First-principles data

Li2PbGeTeS2Se in Cm | MS2 (remark: doubtful) | conduction-band effective mass: 0.36 m_e
TaPSe in Immm | PET-MAD-S 1.6 (machine-learned potential) | volume: 17.3 Å3/atom
Rh2NiAl in P4/mmm | MACE-MPA-0 (machine-learned potential) | formation energy: -0.52 eV atom⁻¹
ordered AlAs0.8Sb0.2 in I-4m2 | PET-OMat-S+D3(BJ) (machine-learned potential) | Voigt–Reuss–Hill shear modulus: 36.53 GPa | E_VRH: 93.05 GPa | single-crystal elastic constant C11: 124.7 GPa | single-crystal elastic constant C12: 28.54 GPa | single-crystal elastic constant C13: 52.49 GPa | single-crystal elastic constant C33: 100.5 GPa